| compound | symmetry | system | theory | remark | surface formation energy [J/m2] |
|---|---|---|---|---|---|
| SnHgCu2TeS3(100) | Cm | - | r2SCAN meta-GGA | - | 0.34 |
| Sc4As3Se(010) | Cmmm | - | r2SCAN meta-GGA | - | 0.70 |
| PdNi7Si8(1-11) | P-1 | spin-restricted | DFT (PBEsol) | - | 1.84 |
| ottemannite Sn2S3 | Pnma | (102) surface | r2SCAN+rVV10 | - | 0.31 |
| SrSi2B2O8 | P-1 | (112) surface | r2SCAN+rVV10 | - | 0.97 |
| Zr2SrN3(203) | Pnma | - | r2SCAN meta-GGA | - | 0.80 |
| RhPrSi2(021) | Cmcm | - | r2SCAN meta-GGA | - | 1.51 |
| Fe10OF19(010) | Amm2 | - | r2SCAN+U | - | 0.88 |
| tetragonal scheelite VBiO4(114) | - | - | r2SCAN meta-GGA | perhaps lowered by a distortion | 0.49 |
| GaZnTi6(0001) | P-6m2 | - | r2SCAN meta-GGA | - | 1.87 |
| GaTiSi(021) | Cmcm | - | r2SCAN meta-GGA | - | 1.63 |
| Nb2HfB4(015) | Immm | - | r2SCAN meta-GGA | - | 3.23 |
| Pd4Gd3Si4(114) | Immm | - | r2SCAN+rVV10 | - | 1.47 |
| MnCoGa | I4mm | (105) surface | r2SCAN meta-GGA | - | 1.77 |
| CuCd2InS4 | I-4 | (110) surface | r2SCAN+rVV10 | perhaps lowered by a distortion | 0.99 |
| Zn4HgSe4S(152) | Imm2 | - | r2SCAN meta-GGA | - | 0.39 |
| Zr4PdSi | P4/mcc | (310) surface | r2SCAN meta-GGA | - | 1.99 |
| InPdSc2(311) | Fm-3m | - | r2SCAN meta-GGA | - | 1.32 |
| SnCa3Te4(210) | P4/mmm | - | r2SCAN+rVV10 | - | 0.56 |
| Ni6ScGe4(11-26) | R-3m | - | r2SCAN meta-GGA | - | 1.37 |
| Mo5Ta7(110) | P4/mmm | - | r2SCAN meta-GGA | - | 2.76 |
| Be2Nb3B4(131) | Cmmm | - | r2SCAN meta-GGA | - | 2.73 |
| SnTi3O8(001) | Immm | - | r2SCAN meta-GGA | - | 0.71 |
| InMg2(10-10) | P-62m | - | r2SCAN meta-GGA | - | 0.66 |
| CoFe4(110) | I4/m | - | r2SCAN meta-GGA | - | 2.60 |
| GaFe3Si2(10-12) | P-3m1 | spin-restricted | r2SCAN meta-GGA | - | 2.09 |
| PdNb2Te6(10-11) | P-31m | - | r2SCAN+rVV10 | perhaps lowered by a distortion | 0.34 |
| AgZnInTe3 | Cm | (51-2) surface | r2SCAN+rVV10 | - | 0.40 |
| Sc8BiS4(210) | I4/m | - | r2SCAN+rVV10 | - | 1.15 |
| Ga4GeSb2S(102) | I-42m | - | r2SCAN+rVV10 | - | 0.68 |
| GdLaO2(001) | I4_1/amd | - | r2SCAN meta-GGA | - | 0.88 |
| LiSiBO4(112) | I-4 | - | r2SCAN+rVV10 | - | 1.44 |